antiferrodistortive strontium titanate, cobalt-for-titanium substitution (Co(Ti)), charge -1, spin 2, about C1 symmetry, nucleus: Ti with 6 O at 1.87 to 2.04 Å, 3.88 Å from the atom with the most spin by PBEsol on HSE06 geometries (remark: hardly checked against measurements for such a metal; the ground state is unsure; some of the distortion may be the host's own) => A_iso(⁴⁷Ti) -1.79 MHz, ⁴⁷Ti anisotropic hyperfine coupling b (A∥ = a + 2b) -0.35 MHz
baddeleyite (zirconia), defect pair of a magnesium-for-zirconium substitution and a titanium-for-zirconium substitution (Mg(Zr)–Ti(Zr)), charge -1, spin 1/2, about C1 symmetry, nucleus: Ti with 7 O at 1.78 to 2.51 Å, part of the defect, 4.22 Å from the atom with the most spin by DD-PBE0 on HSE06 geometries (remark: transition-metal guests' couplings missed their lab check; this charge is never the stable one) => A_iso(⁴⁷Ti) -0.02 MHz, ⁴⁷Ti anisotropic hyperfine coupling b (A∥ = a + 2b) -0.05 MHz
rutile (titanium dioxide), palladium-for-titanium substitution (Pd(Ti)), charge -1, spin 1/2, about D2h symmetry, nucleus: Ti with 6 O at 1.87 to 2.00 Å, 3.58 Å from the atom with the most spin, mean of 4 alike by DD-PBE0 on HSE06 geometries (remark: hardly checked against measurements for such a metal) => A_iso(⁴⁷Ti) 1.95 MHz, ⁴⁷Ti anisotropic hyperfine coupling b (A∥ = a + 2b) 0.71 MHz
hafnium silicate [I41/amd, tetragonal], defect pair of silicon on the hafnium site and a titanium-for-hafnium substitution (Si(Hf)–Ti(Hf)), charge +1, spin 1/2, about C1 symmetry, nucleus: Ti with 7 O at 1.88 to 2.17 Å, part of the defect, 5.41 Å from the atom with the most spin by PBEsol on HSE06 geometries (remark: transition-metal guests' couplings missed their lab check) => A_iso(⁴⁷Ti) -0.02 MHz, ⁴⁷Ti anisotropic hyperfine coupling b (A∥ = a + 2b) -0.02 MHz